DFT results

At the HSE level, a Ge vacancy near the interface of Al2O3 on Ge(001) (7.6 Å into the Ge from interface 1, the upper (001) face of Ge against Al2O3, at a site bonded to 4 Ge) (remark: one site in one model; one charge is only metastable; includes a wider rearrangement of the stack; a nearby site is lower; a lower state of another sort isn't counted; not converged with the cell's size; this method missed its lab check) shows a vertical charge transition level above the Ge VBM (charge -3 → -4) of 1.01 eV, an E_relax after vertical transition (-3 → -4) of 0.11 eV, a vertical charge transition level above the Ge VBM (charge -4 → -3) of 0.80 eV, an E_relax after vertical transition (-4 → -3) of 0.10 eV and a mass-weighted displacement ΔQ between charge states -3 and -4 of 2.2 amu^½ Å.
At the HSE level, (Ba, W)-codoped t-Hf₀.₅Zr₀.₅O₂ (P42/nmc) with dopants on 6.25% and 6.25% of cation sites, respectively (no applied stress, one SQS realization with cell contents Hf₁₄Zr₁₄Ba₂W₂O₆₄) (remark: not checked against measurements; the tetragonal cell is distorted, and is tetragonal only on average) shows a mean optical dielectric constant of 4.57.
At the r²SCAN ΔSCF on r²SCAN+rVV10 geometries level, an O atom (in C5H8O2; bonded to H and C; donating an H bond to O) of reacted acetylacetone (enol) (turned into C6H11O2 (with CH3 from the slab, on Si)) on TMS-silylated amorphous SiO₂ with 2.1 O-SiMe3 and 2.1 OH per nm² (0.69 nm⁻² coverage) (remark: not checked against measurements; one small patch, and a learned potential made the glass; the surface is metastable, as it has a lower form; other products may be lower) shows an O 1s CLS relative to the O bonded to H and C in gas-phase acetylacetone (Hacac) of -0.95 eV, an initial-state part of the O 1s shift (relative to O bonded to H and C in gaseous Hacac) of -0.51 eV and a final-state (screening) part of the O 1s shift (relative to O bonded to H and C in gaseous Hacac) of -0.44 eV.
At the r²SCAN on r²SCAN+rVV10 geometries level, a Si atom (in Cl3Si; bonded to 3 Cl, and to Al of the surface) of the adsorbed product of the step Si2Cl6 → SiCl3* + SiCl3* (SiCl3 = trichlorosilyl) on bare AlN(10-10) (coverage 1.08 per nm²) (remark: the product may have lower forms) shows a ground-state Bader charge of Si of 1.49 e, a QTAIM charge of Si in the presence of the core hole, including the hole's charge of 1.21 e and a Bader electrons gained by the adsorbate upon core-hole creation (overestimates the charge transfer) of 0.25.
According to HISS, Zn on Ga's site next to a vacancy of Ga in wurtzite GaN (P63mc) (net spin 0 μB at charge 0 and 1 μB at charge -1, in a metastable form at charge -1) (remark: the same atoms are lower as another defect; this method missed its lab check) has an ε(−1/0) − E_v of 2.39 eV and an E_c − ε(−1/0) of 1.67 eV.
According to r²SCAN+rVV10, a neutral Zn atom on In's site in InN(0001)-(2×2)-In_ad, clean surface (cell cross-section 1.30 nm² parallel to the surface) (remark: the polar slab has an unscreened field; the reference's carrier lies at the surface, so it depends on that one's depth) has a Bader charge of the Zn atom (in an adatom's place) of -0.08 e, a Bader charge of the Zn atom (in the top atomic layer (a threefold site)) of 1.07 e, a Bader atomic charge of Zn in layer 3 of 1.10 e and a q_Bader(Zn), fifth atomic layer of 1.12 e.
At the r²SCAN ΔSCF level, the carbon–yttrium complex (C(O)–Y(Zr)) in m-zirconium(IV) oxide (charge +3, on the O site with 3 Zr at 2.05 to 2.16 Å, atom: C with 2 O at 1.30 to 1.33 Å and 2 Zr at 2.45 to 2.62 Å, part of the defect) (remark: such values missed their lab check) shows an initial-state component of the C 1s XPS chemical shift, referenced to the carbon interstitial in the +4 charge state of -2.78 eV.
According to r²SCAN+rVV10, the reaction AlCH3(g) + H* → AlH(CH3)* (insertion in a surface bond) at a surface C atom at a step's edge on H-saturated 4H-SiC(0001) with single-bilayer steps (cell cross-section 2.62 nm² parallel to the surface) has a TS distance between the Al and C atoms that become bonded of 2.98 Å, a TS distance between the Al and H atoms that become bonded of 1.77 Å, a transition-state interatomic distance of the C–H bond broken in the reaction of 1.65 Å and a lower bound on the imaginary frequency of the transition state of 1019 cm⁻¹.
According to RPBE//rev-vdW-DF2, the reaction Si3H8* → SiH3SiHSiH3* + H* on Si-terminated IrSi(011) (axes b < a < c) precovered with 4.4 PF3 per nm² (1.57 nm² of surface per periodic cell) (remark: it binds differently on the clean surface; the clean surface's value is doubtful) has a change in transition-state energy from the clean surface, with both energies relative to the gas of 2.24 eV.
According to optB88-vdW on rev-vdW-DF2 geometries, an ordered monolayer of the phosphonic acid C4H11O3P (R-PO(OH)2 → RPO3H* + H*, R = butyl, H* on a surface anion) on adsorbate-free rutile-type TiO₂(110) (1-molecule cell, 2.61 molecules/nm²) (remark: not checked against measurements; sensitive to the slab's thickness) has a monolayer formation energy per molecule from the uncoated substrate and the vapor (negative values favorable) of -3.16 eV.
At the HSE level, Li on Al's site in Ga7AlAs8 (F-43m) (an ordered alloy) (remark: a further charge may be stable) shows a highest stable charge state of 0.00 e and a q_min (lowest stable charge state) of -2 e.
According to r²SCAN+rVV10, S at the coincidence interface of Cu(111) with two sheets of 2H-MoS2 (1.04 nm² of interface per solute atom, surface cell ratio 19:12, relative rotation 6.6°, residual MoS₂ strain -0.2% / -0.2%) (remark: the same calculation in r2SCAN missed its lab check; an idealized interface, with no sites tried inside the MoS2) has a Δ(2γ_int) per solute atom in the Rice-Wang model, solute on the Cu fracture surface (negative = embrittling) of -1.18 eV and a solute-induced change in work of separation, with the solute on the Cu side after fracture of -0.18 J m-2.
According to rev-vdW-DF2, HCl(ads) on O-precovered Ru(0001) with an O areal density of 9.8 × 10^14 cm⁻² (1.02 nm² of surface per periodic cell) has a shortest Cl–Ru bond length between adsorbate and surface of 2.55 Å and a d_Cl–H of the adsorbed species of 1.32 Å.
According to rev-vdW-DF2, the band of the Al-O stretch of OH bonded to two Al (one mode per cell) at the reacting site after the step O-SiMe3* + AlMe3 → O-AlMe2* + SiMe4 (earlier: SiMe3(NMe2) binds at O-H and loses NMe2 as HNMe2) on hydroxylated α-Al₂O₃(0001) surface with 15.3 bridging OH groups per nm² (cell covering 1.4 square nanometres) (remark: the product may have lower forms) has a mean internuclear distance r of the bonds taking part in the stretch of 1.824 Å.
At the r²SCAN level, an osmium-for-magnesium substitution in MgO (magnesium monoxide) (M_tot = 2 μ_B at q = +2, M_tot = 1 μ_B at q = +1) shows a mass-weighted displacement ΔQ between charge states +2 and +1 of 1.03 amu^½ Å and a ΔR_max between charge states +2 and +1 of 0.10 Å.
At the r²SCAN+rVV10 level, the band of the Si-Si stretch of SiH3 bonded to Si (mixed with the motion of the slab's own bonds; one mode per cell) at the reacting site after the step Si2H6(g) → Si2H5* + H* (at the two atoms of one dimer (bare Si and bare Si)) on clean Si0.25Ge0.75(001)-2×1 (2.5 nm² cell) (remark: the product may have lower forms) shows a harmonic wavenumber of 406 cm⁻¹ and a harmonic frequency ω of the deuterated analog (D for H) of 383 cm⁻¹.